Calculated properties

Within r2SCAN, paratellurite (tellurium dioxide) is found to have a Fröhlich-model mass m* of valence-band holes of 2.4 m0 and a me* (Fröhlich model) of 1.1 m0.
Within HSE06, the N 1s core level of CH4CsN3 [Pnma] is found to have a BE relative to the VBM of 395.95 eV.